Simulation summary

KTlSrCl6 (P-31c)
functional: r2SCAN+rVV10
electric field gradient Vzz at K: 0.27 ×10²¹ V/m²
K-site field-gradient asymmetry parameter: 0.00
size of the K NMR quadrupolar coupling CQ: 0.399 MHz
K NQR frequency ν_NQR (highest line): 0.200 MHz
electric field gradient Vzz at Tl: 0.164 ×10²¹ V/m²
Tl-site field-gradient asymmetry parameter: 0.00

Ti2PdZn3 (#69)
functional: r2SCAN
N_3d(EF) of Ti in states/(eV·Ti atom): 1.33
N_4d(EF) of Pd in states/(eV·Pd atom): 0.23
N_3d(EF) of Zn in states/(eV·Zn atom): 0.017

Ca2Pt2P (C2/c)
functional: r2SCAN
average net Bader charge per Ca atom: 1.39 e
average net Bader charge per Pt atom: -1.09 e
average net Bader charge per P atom: -0.61 e

Ba5Te4I (Immm)
functional: r2SCAN+rVV10
average net Bader charge per Ba atom: 1.36 e
average net Bader charge per Te atom: -1.47 e
average net Bader charge per I atom: -0.90 e